Calculated properties

- non-crystalline InGaZnO4, O atom (bonded to 2 In and 1 Zn; to 2 In and 2 Zn without the defect; 2.53 Å from the defect) at interstitial H (charge -1; as H on metal; nearest metals Ga at 1.6 Å, Zn at 1.7 Å, In at 2.9 Å, Zn at 3.0 Å and Zn at 3.5 Å): LAK on r2SCAN geometries (remark: such values missed their lab check; a learned potential made the glass; usually not the lowest form at this charge; includes a lasting rearrangement of the glass) oxygen-17 quadrupolar coupling C_Q 3.73 MHz
- gas-phase reaction AsH2(tBu) → AsH + isobutane: transition-state theory on ωB97M(2)//PBE0-D3(BJ) (remark: not checked against measurements; the products need a change of spin) log10(k∞/s⁻¹) at 200 °C -9.2, log10(k∞/s⁻¹) at 300 °C -5.3, log10(k∞/s⁻¹) at 400 °C -2.5